Computed values

ordered CdTe$_{0.5}$S$_{0.5}$ in Cm | Stillinger-Weber (force field) | alloy formation enthalpy from the P63mc parent compounds CdS and CdTe: 41.92 meV/atom